| crystal | symmetry | system | functional | remark | ε_s | experiment |
|---|---|---|---|---|---|---|
| LaBi2O4Br | #123 | +0.8% uniaxial strain along [100] | r2SCAN+D3(BJ)-ATM | - | 31.4 | - |
| ordered AlSiAs0.5P0.5 | #8 | - | DFT (PBEsol) | doubtful | 12.1 | - |
| RbInO2 | R-3m | on the lattice of KInO2 | DFT (PBEsol) | - | 10.0 | - |
| lithia (Li2O) | #62 | +2.4% biaxial strain in the (001) plane, other dimensions held | DFT (PBEsol) | - | 17.9 | unstrained Li2O (Fm-3m): static permittivity = 8.8 (polycrystal, 298 K) |